Calculated properties

rev-vdW-DF2 predicts that PbBiO2F in P3m1 has a V/N of 17.1 Å^3/atom.
DFT-r2SCAN predicts that TaIrGe in P63mc (spin polarisation off) has a V/N of 16.4 Å^3/atom.